Within ωB97M-V without VV10//ωB97X-D3(BJ), gaseous Mo(CO)4(SMe2) (name: tetracarbonyl(dimethyl sulfide)molybdenum) is found to have a dipole moment of 6.02 D.
polar orthorhombic (Pca21) Hf0.75Zr0.25O2 with uncompensated vacancies on 1.56% of the O sites (stress-free, one quasi-random Hf24Zr8O63 cell, uniform polarization reversal with the polar and spacer layers swapping roles) was studied in DFT-PBEsol (remark: not checked against measurements; another path to the same state is lower), where its ΔE$_{sw}$ (switching barrier) equals 105.4 meV per formula unit.
An O atom (bonded to 3 In and 1 Ga at 1.87 to 2.30 Å) in a-InGaO (In:Ga = 1:1) (pristine structure from quench run 1) was studied in HSE06 on r2SCAN geometries (remark: such values missed their lab check; a learned potential made the glass), where its ¹⁷O NMR quadrupolar coupling parameter C_Q equals -1.87 MHz.
Within r2SCAN on r2SCAN+rVV10 geometries, a surface Ru atom (bonded to O and 9 Ru, and to O of the adsorbate; 1.1 Å below the adsorbate-free surface's top heavy atom; one of 2 alike) beside intact adsorbed HCHO on Ru(0001) with one hcp-bound O atom per four top-layer Ru atoms (2×2 periodicity) (adsorbate coverage of 0.99 per nm²) is found to have an initial-state Bader charge of Ru (no core hole) of 0.41 e and a Q$_{Bader}$ of Ru (final state, incl. core-hole charge) of 0.09 e.
Within a collision-limit estimate on PBE0-D3(BJ), the gas-phase reaction GeMe(NH2)3 → GeMe(NH2)2 + NH2 (remark: not checked against measurements) is found to have a log10(k∞,max/s⁻¹) at 200 °C of -19.8, a log10(k∞,max/s⁻¹) at 300 °C of -13.1 and a log10(k∞,max/s⁻¹) at 400 °C of -8.3.
Within r2SCAN on r2SCAN+rVV10 geometries, a free-standing (0001) film of 2 cation layers cut from wurtzite (P63mc) AlN (2×2 cell, with 3 × (F⁻ added on the positive face and H⁺ added on the negative face) per 33 Å² cell) (remark: not checked against measurements; sensitive to the arrangement of H) is found to have a ΔE$_{vac}$ (P+ surface minus P− surface) of 4.43 eV.
Within scalar-relativistic CCSD(T), a single gas-phase pair of neutral Sc and I atoms (lowest electronic state found, head-on collision, vs. center-of-mass energy) (remark: not checked against measurements) is found to have a minimum internuclear distance at a collision energy of 1 eV of 1.999 Å, a minimum internuclear distance at a collision energy of 3 eV of 1.913 Å, a minimum internuclear distance at a collision energy of 10 eV of 1.730 Å, a minimum internuclear distance at a collision energy of 30 eV of 1.484 Å, a minimum internuclear distance at a collision energy of 100 eV of 1.162 Å and a minimum internuclear distance at a collision energy of 300 eV of 0.873 Å.
Ti-doped polar orthorhombic ZrO$_2$ (Pca2₁) with Ti on 18.8% of cation sites (cell and ions relaxed to zero stress, single Zr$_{26}$Ti$_6$O$_{64}$ SQS cell, single-domain state, 1 along the long axis, 3 along P measured from the fluorite phase) was studied in DFT-r2SCAN (remark: not checked against measurements; functionals disagree widely), where its piezoelectric coefficient e$_{33}$ equals -2.42 C m⁻².
the complex of AlH(CH$_3$)Cl with CH$_3$SiH$_2$SiH$_3$ formed when Al(CH$_3$)$_2$Cl and Si$_2$H$_6$ exchange ligands in the gas phase (calculated as a singlet) was studied in ωB97M-V//ωB97X-D3(BJ) (remark: not checked against measurements), where its 298 K enthalpy referenced to the isolated reactants equals -20.4 kJ mol⁻¹.
Ir_i in amorphous HfSiO$_4$ (total charge +1, E$_F$ halfway between the band edges, sample mean over cells with the metal at each cell's lowest-energy site) was studied in HSE06 on r2SCAN geometries (remark: not checked against measurements; a learned potential made the glass), where its solution energy relative to an isolated Ir atom equals -3.30 eV.
Within rev-vdW-DF2, MoOI adsorbed on Mo(110) precovered with 6.2 O per nm² (1.12 nm² cell) (remark: the layer rearranges into a higher form than its reference, and a lower one may exist) is found to have a sum of net atomic Bader charges over the adsorbate of -1.06 e, a work function change upon adsorption, ΔΦ of -0.33 eV and a highest harmonic vibrational frequency of the adsorbate of 452 1/cm.
Within DFT-r2SCAN, copper (space group No. 225) (uniaxial tension along [100] superimposed on a constant hydrostatic pressure of 4 GPa, other stress components relaxed, stress and strain relative to the hydrostatic state) is found to have a volume strain ε$_V$ in tension at ε = 1% of 0.2 %, a volume strain ε$_V$ in tension at ε = 2.5% of 0.5 %, a volume strain ε$_V$ in tension at ε = 5% of 1.1 % and a volume strain ε$_V$ in tension at ε = 7.5% of 1.9 %.
the second transition state in the aqueous cleavage of the Si-Si bond of Si(SiH3)F2-SiH3 (a cluster model of silicon) by NH3 (3 further explicit waters, etchant at 1 mol/L, associative path; at this point: Si-Si breaks) was studied in ωB97M-V/SMD//B3LYP-D4, where its WBI(Si–Si_leaving) equals 0.22, its IAO charge on the central Si atom equals 1.48 e and its net atomic charge of the leaving Si from IAO population analysis equals -0.22 e.
A surface O atom (bonded to H and 3 In; 0.1 Å above the adsorbate-free surface's top heavy atom) beside reacted acetylacetone (enol) (split into C5H7O2 (on In) and H (on O)) on clean In$_2$O$_3$(111) (bixbyite, space group Ia-3) (adsorbate coverage of 0.56 per nm²) was studied in r2SCAN+rVV10 (remark: other products may be lower), where its length of the O–H bond equals 0.96 Å, its length of the shortest oxygen–indium bond equals 2.23 Å and its max. O-In bond distance equals 2.31 Å.
The etch step H2O2(g) → H2O (near the surface, with no covalent bond to it) + O (on a further Si and a further H), with the surface's Si-H parted (the first reaction of H2O2 near the Si-Si back bond of (*Si)Si(OH)3; once the site has reacted with 2 H2O) on Si(111):H (1 H per top Si) (1.15 nm² slab model) was studied in HSE06-D3(BJ)//r2SCAN+rVV10 with a ωB97M-V cluster correction (remark: not checked against measurements), where its pre-reaction adsorption energy (negative = favorable) equals -0.56 eV and its reaction energy from separated reactants to product equals -4.89 eV.
Within DFT-r2SCAN, an added carbon atom in amorphous TiSi (mean over sampled cells, zero-point vibrations neglected) (remark: not checked against measurements; a learned potential made the glass) is found to have a solution energy at the most stable site (per atom, from diamond) of -0.77 eV.